{"compound": "ZnDy2S4", "space_group": "Pnma", "system": "Dy interstitial", "method": "r²SCAN with HSE06 band edges", "remark": "further charges may be stable", "E_ZPL (hole capture, initial charge +2) [eV]": 2.12, "Franck–Condon relaxation energy on hole trapping by the +2 charge state [eV]": 0.40, "mean phonon energy ħω for hole capture at q = +2 [meV]": 28, "lower bound to the Huang-Rhys S factor for hole capture at a centre in charge state +2": 14.1, "classical activation energy for non-radiative capture of a hole by the defect with charge +2 [eV]": 1.84, "emission peak energy for radiative hole capture in charge state +2 [eV]": 1.72}
{"compound": "alpha-Bi2O5Se", "system": "vacant Bi site, on the 4c site with fractional coordinates (0.38, 0.25, 0.47)", "method": "r²SCAN+rVV10 with HSE06 band edges", "remark": "further charges may be stable", "ZPL of the conduction-band-to-defect transition (initial charge state 0) [eV]": 2.78, "Franck-Condon shift d_FC for capture of an electron by a center of charge 0 [eV]": 1.66, "average phonon energy for electron capture in charge state 0 [meV]": 60, "lower bound on the Huang–Rhys factor S for electron capture in charge state 0": 27.7, "classical energy barrier to non-radiative electron capture by the defect in charge state 0 [eV]": 0.19, "luminescence peak if a centre of charge 0 captures an electron radiatively [eV]": 1.12}
{"compound": "LiRb5O2Te", "space_group": "P4/mmm", "system": "interstitial H, at the chemical potential limit most favorable to the defect", "method": "r²SCAN+rVV10 with HSE06 band edges", "formation energy at the VBM for charge state +1 [eV]": -0.92, "formation energy at the VBM for charge state -1 [eV]": 2.48}
{"compound": "Sn2Ag3Si3P6", "space_group": "I-43m", "system": "vacant P site", "method": "r²SCAN with HSE06 band edges", "ε(-/0) − E_v [eV]": 0.02, "E_c − ε(-/0) [eV]": 0.49, "ε(2-/-) − E_v [eV]": 0.09, "E_c − ε(2-/-) [eV]": 0.42, "ε(3-/2-) − E_v [eV]": 0.18, "E_c − ε(3-/2-) [eV]": 0.33}
{"compound": "Pd5CrAs", "space_group": "P4/mmm", "system": "(001) slab, outermost layer As, subsurface 2 Pd", "method": "DFT-r2SCAN", "vacuum work function [eV]": 4.79}
{"compound": "LiAsF6", "space_group": "R-3", "system": "antisite As on the Li sublattice, at the chemical potential limit most favorable to the defect", "method": "r²SCAN with HSE06 band edges", "remark": "further charges may be stable", "formation energy at the VBM for charge state +2 [eV]": -5.67, "formation energy at the VBM for charge state +1 [eV]": -0.71, "formation energy at the VBM for charge state 0 [eV]": 3.71, "formation energy at the VBM for charge state -1 [eV]": 9.77, "formation energy at the VBM for charge state -2 [eV]": 16.09}
{"compound": "chalcopyrite MgGeAs2", "system": "vacant As site, at the chemical potential limit most favorable to the defect", "method": "r²SCAN with HSE06 band edges", "midgap formation energy [eV]": 2.12}
{"compound": "YBO2Se", "space_group": "Cmc21", "system": "Mg substituting for Y", "method": "r²SCAN with HSE06 band edges", "remark": "further charges may be stable", "ε(-/0) − E_v [eV]": 0.91, "E_c − ε(-/0) [eV]": 2.37}
{"compound": "C10H14CdN4O4", "space_group": "P-1", "system": "(021) slab, outermost layer N, subsurface H", "method": "r²SCAN+rVV10", "E_SS − E_V (filled surface states) [eV]": 0.11, "bulk CBM minus lowest unoccupied surface-state energy [eV]": 0.29, "azimuthally averaged tensile surface stress [N/m]": 0.3}
{"compound": "GaRh5Sc2B2", "space_group": "P4/mbm", "system": "(100) slab, outermost layer B, subsurface Rh", "method": "DFT-r2SCAN", "vacuum work function [eV]": 4.98}
{"compound": "Nb6LuCl18", "space_group": "R-3", "system": "(01-12) slab, outermost layer 2 Cl, subsurface Cl, from the bulk band edges", "method": "r²SCAN+rVV10", "CBM depth below vacuum [eV]": 5.06}
{"compound": "K2PdS8O26", "space_group": "P-1", "system": "(010) surface, ending in O over O and O", "method": "DFT-r2SCAN", "Δz of surface O (positive away from the slab center) [Å]": 0.00}
{"compound": "Mo2N", "space_group": "Pbcn", "system": "(100) slab, outermost layer N, subsurface 2 Mo", "method": "DFT-r2SCAN", "vacuum work function [eV]": 5.41, "observed": "Mo2N (phase not stated): work function = 5.33 eV"}
{"compound": "ZnMgSi2As4", "space_group": "I-4", "method": "DFT-r2SCAN", "E_hull [meV/atom]": 14, "cohesive energy of the solid [eV per atom]": 3.34, "density [g/cc]": 4.12}
{"compound": "SnFe7N2", "space_group": "P4/mmm", "system": "(101) slab, outermost layer FeSn, subsurface Fe2N", "method": "DFT-r2SCAN", "vacuum work function [eV]": 4.25}
{"compound": "Al2BaTe4", "space_group": "P4/nbm", "system": "interstitial H", "method": "r²SCAN+rVV10 with HSE06 band edges", "number of singly occupied orbitals in the +1 charge state": 0.00, "number of singly occupied orbitals in the 0 charge state": 1, "number of singly occupied orbitals in the -1 charge state": 0.00}